Computed values

According to MACE-MPA-0 (machine-learned potential), hexagonal ZnPd2La (P63/mmc) has a shear modulus (Hill average) of 28.93 GPa, a Young's modulus (Hill average) of 76.90 GPa, an elastic constant C11 of 123.6 GPa, an elastic constant C12 of 62.39 GPa, an elastic constant C13 of 50.68 GPa and an elastic constant C33 of 105.2 GPa.
According to PBE, rhombohedral Ca2SiCO6 (R32) has a shear modulus (Hill average) of 29.93 GPa, a Young's modulus (Hill average) of 78.38 GPa, a highest zone-centre vibration of the computed cell of 1347 cm⁻¹, an energy of mixing from CaCO3 and CaSiO3 in the R-3c structure of 26.63 meV/atom, a Poisson's ratio (Hill average) of 0.310 and a longitudinal speed of sound in a polycrystal of 6.406 km/s.
According to MACE-MPA-0 (machine-learned potential), cubic TcCo3 (Pm-3m) has a shear modulus (Hill average) of 112.2 GPa, a Young's modulus (Hill average) of 285.1 GPa, a highest zone-centre vibration of the computed cell of 173.0 cm⁻¹, an energy of mixing from Tc and Co in the Fm-3m structure of 87.47 meV/atom, a Poisson's ratio (Hill average) of 0.271 and a longitudinal speed of sound in a polycrystal of 6.015 km/s.
At the MACE-MPA-0 (machine-learned potential) level, monoclinic Ta3Se3S (Cm) shows a shear modulus (Hill average) of 56.92 GPa, a Young's modulus (Hill average) of 145.2 GPa and a highest zone-centre vibration of the computed cell of 252.5 cm⁻¹.